Computed values

crystal; space group; system; theory; density of states within about 0.4 eV of the Fermi level [states/eV per atom]
C54-TiSi₂; -; As_Si center, 1 out of 24; r2SCAN+D3(BJ); 0.328
hexagonal Ti₄In₃; No. 176; -; vdW-DF3-opt1; 1.087